Computed values

- Gd₂RbF₇ [R3̄m]: PBE ρ_calc 5.11 g/cm^3, decomposition energy ΔEd (compound minus competing phases) 34 meV/atom, cohesive energy 5.42 eV per atom
- V₂Sc₃F₁₅ [Amm2]: r2SCAN+U ρ_calc 2.74 g/cm^3, decomposition energy ΔEd (compound minus competing phases) 19 meV/atom
- Al₄Nb [I4/mmm]: r2SCAN ρ_calc 4.22 g/cm^3, decomposition energy ΔEd (compound minus competing phases) 44 meV/atom, cohesive energy 4.50 eV per atom, DOS at EF 0.19 per eV per atom
- AuTlTe [Pmma]: r2SCAN+rVV10 ρ_calc 9.68 g/cm^3, cohesive energy 3.10 eV per atom, DOS at EF 0.07 per eV per atom
- OsTiP [P6̄2m]: r2SCAN+rVV10 ρ_calc 10.84 g/cm^3, cohesive energy 6.61 eV per atom, DOS at EF 0.798 per eV per atom
- Al₂In₄Au₂Pt [P3̄m1]: r2SCAN ρ_calc 9.53 g/cm^3, decomposition energy ΔEd (compound minus competing phases) 68 meV/atom, cohesive energy 3.72 eV per atom, DOS at EF 0.31 per eV per atom
- LuMn2Rh4Sn [P4/mmm]: r2SCAN ρ_calc 10.73 g/cm^3, decomposition energy ΔEd (compound minus competing phases) -18 meV/atom, cohesive energy 5.16 eV per atom, DOS at EF 0.25 per eV per atom
- Cr₅Ba₆SiO₁₆ [R32]: r2SCAN+U ρ_calc 5.59 g/cm^3, decomposition energy ΔEd (compound minus competing phases) 29 meV/atom